DFT results

DFT-HSE06 gives MgLaRu(10-10) (space group P-62m, #189) (t_film = 18.8 Å) a work function Φ of 2.8 eV. DFT (LDA) gives PbO(100) (space group P2_12_12_1, #19) (t_film = 7.9 Å) a conduction band minimum below the vacuum level of 3.3 eV. DFT-r2SCAN predicts that Cu3SbTe2S2 (space group P1, #1) has a crystallographic density Dx of 5.617 g/cc, an average nearest-neighbor distance of 2.378 Å, a mean S–neighbor distance (4 nearest neighbors) of 2.338 Å and a mean Te–neighbor distance (4 nearest neighbors) of 2.640 Å. DFT-r2SCAN predicts that Sc4ZrRh5(110) (space group P4/mmm, #123) (t_film = 9.1 Å) has a γ_surf of 1.7 J m-2. HSE06+D3(BJ) gives Ge on the P site (site 1 of 4) in orthorhombic SiP2 (space group Pnma, #62) (substituted fraction x = 1/32) a theoretical energy gap between occupied and unoccupied states of 0.889 eV, a total magnetic moment per cell of 1 Bohr magnetons and a largest on-site spin moment of 0.252 Bohr magnetons. PBEsol+SOC gives RbCaVCl6 (space group P312, #149) a largest on-site spin moment of 1.867 Bohr magnetons and a maximum magnitude of the site-projected orbital moment of 0.225 Bohr magnetons. DFT-HSE06 gives VPt5Ni6 (space group Immm, #71) a DOS within ~0.4 eV of EF of 0.750 states/eV per atom. DFT-r2SCAN gives a sheet of TlCrO2Cl2 (space group Pmm2, #25) (2L) (remark: doubtful) an ionization energy of 6.9 eV.